DFT results

Y₃RuZn₃Ge₂ (P-62m)
functional: r2SCAN+SOC
average volume per atom: 19.4 Å³ per atom

As₂SO₂ (C2), (001)-plane biaxial strain: +3%
functional: DFT (LDA)
directional harmonic mean hole mass ⟨1/mh*⟩⁻¹: 1.121 m_e

CaB₂Se₄ (I4/m)
functional: DFT (PBEsol)
E_f: -0.59 eV per atom

MgVSe₂ (C2/m)
functional: DFT (PBEsol)
remark: doubtful: differences from other cells or methods may come from unequal k-meshes, smearings or other settings
maximum atom-resolved spin moment: 2.434 μB

Ni2In-type SrF2 (P63/mmc), at 3 GPa
functional: HSE06+BSE
optical transition energy (median): 12.22 eV

CeAuGe (P6₃mc), (11-20)-plane biaxial strain: -2.4%
functional: DFT (PBEsol)
ε⊥ (normal to the (11-20) plane): 2.099 %

AuPTe (Cm), +1.2% uniaxial strain along [010]
functional: DFT (PBEsol)
lattice parameter a: 7.264 Å
b lattice parameter: 3.940 Å
cell parameter along the c axis: 4.576 Å
density: 9.016 g/cm3
⟨dNN⟩: 2.491 Å
shortest Au nearest-neighbour distance: 2.462 Å

zircon-type ScVO₄, uniaxially strained by -3.6% along [001]
functional: DFT (PBEsol)
optical transition energy (median): 6.414 eV
strain-induced change in total energy: 13.27 meV atom⁻¹
σ_uniaxial (tensile > 0): -10.33 GPa